TbCoGe (Pnma) / DFT-r2SCAN / bare plasma frequency ωpl 1.90 eV / root-mean-square Fermi velocity 1.68 ×10⁵ m/s / ρ·λ 25.2 ×10⁻¹⁶ Ω m² / smallest principal plasma frequency 1.82 eV / maximum Drude plasma frequency 1.99 eV / product of resistivity and electron mean free path along the most favourable axis 24.0 ×10⁻¹⁶ Ω m²
IrAl6Si2 (P-62m) / DFT-r2SCAN / bare plasma frequency ωpl 5.26 eV / root-mean-square Fermi velocity 9.98 ×10⁵ m/s / ρ·λ 18.4 ×10⁻¹⁶ Ω m² / smallest principal plasma frequency 4.29 eV / maximum Drude plasma frequency 6.79 eV / product of resistivity and electron mean free path along the most favourable axis 11.5 ×10⁻¹⁶ Ω m²
WNi6Ag (P4/mmm) / DFT-r2SCAN / bare plasma frequency ωpl 3.01 eV / root-mean-square Fermi velocity 3.15 ×10⁵ m/s / ρ·λ 19.3 ×10⁻¹⁶ Ω m² / smallest principal plasma frequency 1.77 eV / maximum Drude plasma frequency 3.47 eV / product of resistivity and electron mean free path along the most favourable axis 14.9 ×10⁻¹⁶ Ω m²
Ba8Pd2Pt3 (C2/m) / DFT-r2SCAN / bare plasma frequency ωpl 1.65 eV / root-mean-square Fermi velocity 3.22 ×10⁵ m/s / ρ·λ 62.2 ×10⁻¹⁶ Ω m² / smallest principal plasma frequency 1.50 eV / maximum Drude plasma frequency 1.89 eV / product of resistivity and electron mean free path along the most favourable axis 45.5 ×10⁻¹⁶ Ω m²
Nb2Ni2In (P42/mnm) / DFT-r2SCAN / bare plasma frequency ωpl 2.01 eV / root-mean-square Fermi velocity 2.00 ×10⁵ m/s / ρ·λ 26.9 ×10⁻¹⁶ Ω m² / smallest principal plasma frequency 1.57 eV / maximum Drude plasma frequency 2.20 eV / product of resistivity and electron mean free path along the most favourable axis 23.3 ×10⁻¹⁶ Ω m²
BaPt4Zn9 (I4/mcm) / DFT-r2SCAN / bare plasma frequency ωpl 4.10 eV / root-mean-square Fermi velocity 5.06 ×10⁵ m/s / ρ·λ 16.1 ×10⁻¹⁶ Ω m² / smallest principal plasma frequency 4.03 eV / maximum Drude plasma frequency 4.24 eV / product of resistivity and electron mean free path along the most favourable axis 14.3 ×10⁻¹⁶ Ω m²
Sc2MoFe3 (P63/mmc) / DFT-r2SCAN / bare plasma frequency ωpl 2.63 eV / root-mean-square Fermi velocity 2.18 ×10⁵ m/s / ρ·λ 17.1 ×10⁻¹⁶ Ω m² / smallest principal plasma frequency 2.11 eV / maximum Drude plasma frequency 2.85 eV / product of resistivity and electron mean free path along the most favourable axis 15.1 ×10⁻¹⁶ Ω m²
enargite-type Cu3SbS4 / DFT-r2SCAN / bare plasma frequency ωpl 0.24 eV / root-mean-square Fermi velocity 1.65 ×10⁵ m/s / smallest principal plasma frequency 0.21 eV / maximum Drude plasma frequency 0.27 eV
HoPt4In (F-43m) / DFT-r2SCAN / bare plasma frequency ωpl 3.76 eV / root-mean-square Fermi velocity 4.08 ×10⁵ m/s / ρ·λ 14.7 ×10⁻¹⁶ Ω m²
Sc5Te4 (I4/m) / r²SCAN+rVV10 / bare plasma frequency ωpl 1.78 eV / root-mean-square Fermi velocity 2.22 ×10⁵ m/s / ρ·λ 36.9 ×10⁻¹⁶ Ω m² / smallest principal plasma frequency 1.74 eV / maximum Drude plasma frequency 1.86 eV / product of resistivity and electron mean free path along the most favourable axis 31.6 ×10⁻¹⁶ Ω m²
YAgSb2 (P4/nmm) / DFT-r2SCAN / bare plasma frequency ωpl 4.48 eV / root-mean-square Fermi velocity 8.18 ×10⁵ m/s / ρ·λ 23.5 ×10⁻¹⁶ Ω m² / smallest principal plasma frequency 1.94 eV / maximum Drude plasma frequency 5.31 eV / product of resistivity and electron mean free path along the most favourable axis 17.5 ×10⁻¹⁶ Ω m²
La3Ni3Sn (P63/m) / DFT-r2SCAN / bare plasma frequency ωpl 2.87 eV / root-mean-square Fermi velocity 3.78 ×10⁵ m/s / ρ·λ 24.2 ×10⁻¹⁶ Ω m² / smallest principal plasma frequency 1.57 eV / maximum Drude plasma frequency 4.45 eV / product of resistivity and electron mean free path along the most favourable axis 10.4 ×10⁻¹⁶ Ω m²
SrPa2Se5 (I4/mcm) / r²SCAN+rVV10 / bare plasma frequency ωpl 0.70 eV / root-mean-square Fermi velocity 1.14 ×10⁵ m/s / ρ·λ 119 ×10⁻¹⁶ Ω m² / smallest principal plasma frequency 0.45 eV / maximum Drude plasma frequency 0.79 eV / product of resistivity and electron mean free path along the most favourable axis 93.8 ×10⁻¹⁶ Ω m²
Sc5Si2Sb (I4/mcm) / DFT-r2SCAN / bare plasma frequency ωpl 1.97 eV / root-mean-square Fermi velocity 2.10 ×10⁵ m/s / ρ·λ 29.4 ×10⁻¹⁶ Ω m² / smallest principal plasma frequency 1.71 eV / maximum Drude plasma frequency 2.09 eV / product of resistivity and electron mean free path along the most favourable axis 26.9 ×10⁻¹⁶ Ω m²
MnNi3 (P63/mmc) / DFT-r2SCAN / bare plasma frequency ωpl 5.38 eV / root-mean-square Fermi velocity 4.37 ×10⁵ m/s / ρ·λ 9.33 ×10⁻¹⁶ Ω m² / smallest principal plasma frequency 5.33 eV / maximum Drude plasma frequency 5.48 eV / product of resistivity and electron mean free path along the most favourable axis 8.12 ×10⁻¹⁶ Ω m²
Sr2MgAu2 (Immm) / DFT-r2SCAN / bare plasma frequency ωpl 4.45 eV / root-mean-square Fermi velocity 6.90 ×10⁵ m/s / ρ·λ 18.1 ×10⁻¹⁶ Ω m² / smallest principal plasma frequency 3.83 eV / maximum Drude plasma frequency 4.82 eV / product of resistivity and electron mean free path along the most favourable axis 16.5 ×10⁻¹⁶ Ω m²
Zr2IrSi2 (C2/m) / DFT-r2SCAN / bare plasma frequency ωpl 2.74 eV / root-mean-square Fermi velocity 3.42 ×10⁵ m/s / ρ·λ 24.5 ×10⁻¹⁶ Ω m² / smallest principal plasma frequency 2.29 eV / maximum Drude plasma frequency 3.26 eV / product of resistivity and electron mean free path along the most favourable axis 18.2 ×10⁻¹⁶ Ω m²
Sr3Au4Ge4 (Immm) / DFT-r2SCAN / bare plasma frequency ωpl 3.64 eV / root-mean-square Fermi velocity 4.94 ×10⁵ m/s / ρ·λ 21.1 ×10⁻¹⁶ Ω m² / smallest principal plasma frequency 2.43 eV / maximum Drude plasma frequency 4.48 eV / product of resistivity and electron mean free path along the most favourable axis 14.9 ×10⁻¹⁶ Ω m²
K3Pu3SnS8 (R-3m) / r²SCAN+rVV10 / bare plasma frequency ωpl 1.04 eV / root-mean-square Fermi velocity 1.34 ×10⁵ m/s / ρ·λ 165 ×10⁻¹⁶ Ω m² / smallest principal plasma frequency 0.24 eV / maximum Drude plasma frequency 1.26 eV / product of resistivity and electron mean free path along the most favourable axis 114 ×10⁻¹⁶ Ω m²
CaPtSi (P213) / DFT-r2SCAN / bare plasma frequency ωpl 2.85 eV / root-mean-square Fermi velocity 6.15 ×10⁵ m/s / ρ·λ 37.7 ×10⁻¹⁶ Ω m²
Ba3Pt2Zn4 (C2/m) / DFT-r2SCAN / bare plasma frequency ωpl 3.72 eV / root-mean-square Fermi velocity 4.47 ×10⁵ m/s / ρ·λ 17.9 ×10⁻¹⁶ Ω m² / smallest principal plasma frequency 3.19 eV / maximum Drude plasma frequency 4.08 eV / product of resistivity and electron mean free path along the most favourable axis 16.0 ×10⁻¹⁶ Ω m²
Sr2Ag2Ga (C2/m) / DFT-r2SCAN / bare plasma frequency ωpl 2.99 eV / root-mean-square Fermi velocity 3.93 ×10⁵ m/s / ρ·λ 24.2 ×10⁻¹⁶ Ω m² / smallest principal plasma frequency 2.14 eV / maximum Drude plasma frequency 3.39 eV / product of resistivity and electron mean free path along the most favourable axis 19.6 ×10⁻¹⁶ Ω m²
SrNb7O9 (P4/mmm) / DFT-r2SCAN / bare plasma frequency ωpl 2.95 eV / root-mean-square Fermi velocity 4.30 ×10⁵ m/s / ρ·λ 26.3 ×10⁻¹⁶ Ω m² / smallest principal plasma frequency 1.65 eV / maximum Drude plasma frequency 3.41 eV / product of resistivity and electron mean free path along the most favourable axis 20.0 ×10⁻¹⁶ Ω m²
FePd9Sn2 (P4/mmm) / DFT-r2SCAN / bare plasma frequency ωpl 3.27 eV / root-mean-square Fermi velocity 3.71 ×10⁵ m/s / ρ·λ 20.5 ×10⁻¹⁶ Ω m² / smallest principal plasma frequency 3.09 eV / maximum Drude plasma frequency 3.36 eV / product of resistivity and electron mean free path along the most favourable axis 20.1 ×10⁻¹⁶ Ω m²
AmMg3P3 (P63/mmc) / DFT-r2SCAN / bare plasma frequency ωpl 1.71 eV / root-mean-square Fermi velocity 2.31 ×10⁵ m/s / ρ·λ 45.2 ×10⁻¹⁶ Ω m² / smallest principal plasma frequency 0.07 eV / maximum Drude plasma frequency 2.09 eV / product of resistivity and electron mean free path along the most favourable axis 30.2 ×10⁻¹⁶ Ω m²
Sc2FeAu (P4/mmm) / DFT-r2SCAN / bare plasma frequency ωpl 5.52 eV / root-mean-square Fermi velocity 4.79 ×10⁵ m/s / ρ·λ 9.18 ×10⁻¹⁶ Ω m² / smallest principal plasma frequency 4.87 eV / maximum Drude plasma frequency 5.82 eV / product of resistivity and electron mean free path along the most favourable axis 7.79 ×10⁻¹⁶ Ω m²
ZnMn2Te4 (Fd-3m) / r²SCAN+rVV10 / bare plasma frequency ωpl 2.38 eV / root-mean-square Fermi velocity 3.95 ×10⁵ m/s / ρ·λ 36.0 ×10⁻¹⁶ Ω m² / spin polarization of the current 100 %
La3Y7 (C2/m) / DFT-r2SCAN / bare plasma frequency ωpl 1.85 eV / root-mean-square Fermi velocity 1.99 ×10⁵ m/s / ρ·λ 30.5 ×10⁻¹⁶ Ω m² / smallest principal plasma frequency 1.30 eV / maximum Drude plasma frequency 2.15 eV / product of resistivity and electron mean free path along the most favourable axis 21.6 ×10⁻¹⁶ Ω m²
Nb3Au (Cmmm) / DFT-r2SCAN / bare plasma frequency ωpl 5.59 eV / root-mean-square Fermi velocity 5.46 ×10⁵ m/s / ρ·λ 9.47 ×10⁻¹⁶ Ω m² / smallest principal plasma frequency 4.61 eV / maximum Drude plasma frequency 6.22 eV / product of resistivity and electron mean free path along the most favourable axis 7.09 ×10⁻¹⁶ Ω m²
Ni2ZnIn (Fm-3m) / DFT-r2SCAN / bare plasma frequency ωpl 6.88 eV / root-mean-square Fermi velocity 6.89 ×10⁵ m/s / ρ·λ 7.30 ×10⁻¹⁶ Ω m²
LaZrNbN3 (P21/m) / DFT-r2SCAN / bare plasma frequency ωpl 2.63 eV / root-mean-square Fermi velocity 3.37 ×10⁵ m/s / ρ·λ 24.9 ×10⁻¹⁶ Ω m² / smallest principal plasma frequency 1.78 eV / maximum Drude plasma frequency 3.35 eV / product of resistivity and electron mean free path along the most favourable axis 15.3 ×10⁻¹⁶ Ω m²
ZrPt5As (P4/mmm) / DFT-r2SCAN / bare plasma frequency ωpl 2.63 eV / root-mean-square Fermi velocity 3.45 ×10⁵ m/s / ρ·λ 26.7 ×10⁻¹⁶ Ω m² / smallest principal plasma frequency 2.25 eV / maximum Drude plasma frequency 2.81 eV / product of resistivity and electron mean free path along the most favourable axis 23.6 ×10⁻¹⁶ Ω m²